First-principles data

Compound, Symmetry, Case, Theory, Calculated smallest direct gap [eV]
InAl2PAs2, I-4m2, pressurized to 1 GPa, GW (G0W0@PBEsol), 1.944
CaHBr, P4/nmm, +2% biaxial strain in the (001) plane, hybrid DFT (HSE06), 4.881